pristine platinum (111) substrate, Cl atom (bonded to 3 Pt of the surface) of adsorbed atomic Cl, at a coverage of 0.94/nm² by r2SCAN ΔSCF on r2SCAN+rVV10 geometries -> E$_{B}$(Cl 2p3/2) (E$_{F}$ = 0, calibrated to one experimental line) 198.48 eV
Si(111)-2×2 with adatoms plus rest atoms, clean, Cl atom (bonded to Si of the surface) of reacted SiH2Cl2 (split into ClH2Si (on Si) and Cl (on Si)), at a coverage of 0.65/nm² by HSE06 ΔSCF on r2SCAN+rVV10 geometries (remark: its lab check passed, but had no case like this; the real surface's full reconstruction is left out; other products may be lower) -> E$_{B}$(Cl 2p3/2) (adsorbate-free surface E$_{vac}$ = 0, calibrated to one experimental line) 203.69 eV
bare Ge(100), with buckled dimers (p(2×2)), Cl atom (bonded to Ti, and to Ge of the surface) of intact adsorbed TiCl4, coverage 0.78 per nm² by HSE06 ΔSCF on r2SCAN+rVV10 geometries (remark: its lab check passed, but had no case like this) -> E$_{B}$(Cl 2p3/2) (adsorbate-free surface E$_{vac}$ = 0, calibrated to one experimental line) 203.77 eV
α-cristobalite SiO2(101) with 4.9 Cl per nm², Cl atom (in CH3AlCl; bonded to Al) of reacted AlMe2Cl (split into CH3AlCl2 (with Cl from the slab, on Cl) and CH3 (on Si)), coverage 0.61 per nm² by PBEsol ΔSCF on r2SCAN+rVV10 geometries (remark: its lab check passed, but had no case like this; other products may be lower) -> E$_{B}$(Cl 2p3/2) (adsorbate-free surface E$_{vac}$ = 0, calibrated to one experimental line) 204.66 eV